Within r2SCAN+rVV10, polar Pca2₁ HfO2 with cation-site fractions of 3.12% La and 3.12% V (stress-free cell, one SQS of composition Hf30LaVO64, uniform +P to -P reversal, polar ↔ spacer layers) (remark: this method missed its lab check; another path to the same state is lower; real films switch at far lower fields) is found to have an intrinsic coercive field from the maximum slope of the switching path, forward of 12.6 MV/cm and a theoretical intrinsic coercivity from the steepest slope of the polarization-reversal path, backward of 14.4 MV/cm.

Ta at the Σ13 (510)[001] symmetric tilt grain boundary in fcc Cu (substituting for Cu, 1.02 solute atoms per nm²) was studied in PBEsol + Landauer transport (remark: the same calculation in r2SCAN missed its lab check on pure metals' clean boundaries; may not be converged), where its ΔRA relative to the clean boundary equals 0.176 fΩ m², its area-specific resistance equals 0.288 fΩ m², its average probability of electron reflection equals 24.6 % and its G/A (Landauer) equals 0.8539 ×10¹⁵ S/m².

Within binary-encounter-Bethe (BEB) theory on G0W0 levels//ωB97X-D3(BJ), gaseous SiH(NHtBu)2 (name: bis(tert-butylamido)hydridosilicon) (remark: not checked against measurements) is found to have an electron energy at which the ionization cross section peaks of 71 eV.

Within r2SCAN+rVV10, t-phase HfO2 (P42/nmc) doped with 3.12% Sc (cation-site basis) and 1.56% H (anion-site basis) (no applied stress, one SQS realization with cell contents Hf31ScO63H) is found to have an average bond distance of H to its bonded neighbors of 2.092 Å.